First-principles data

* cubic Sc2Ni2S7 (Fd-3m): MGGAC DOS near EF (about ±0.4 eV) 0.272 states/eV per atom
* triclinic CaLa3Pd2Si2 (P1): r2SCAN DOS near EF (about ±0.4 eV) 0.641 states/eV per atom
* monoclinic Ta4ReS10 (Cm): PBEsol DOS near EF (about ±0.4 eV) 0.400 states/eV per atom
* Pd3Se4 (Fd-3m), on the lattice of Mn3Se4: BEEF-vdW DOS near EF (about ±0.4 eV) 0.573 states/eV per atom
* orthorhombic CuCrO4 (Cmcm), +1.6% uniaxial strain along [100]: HLE17 (remark: doubtful: this method may have relaxed the cell to another structure than the given one) DOS near EF (about ±0.4 eV) 0.298 states/eV per atom
* orthorhombic Nb2P (Pnma): AM05 DOS near EF (about ±0.4 eV) 0.603 states/eV per atom
* trigonal Ba3La6CoCu2 (P-31m), P-31m order with 33% unlike pairs: HSE06 DOS near EF (about ±0.4 eV) 1.268 states/eV per atom
* tetragonal HfTiNi2Cu2In2 (I-4): PBEsol DOS near EF (about ±0.4 eV) 0.575 states/eV per atom, E_rel (reference: P-4m2 ordering, 100% unlike pairs) 126.4 meV atom⁻¹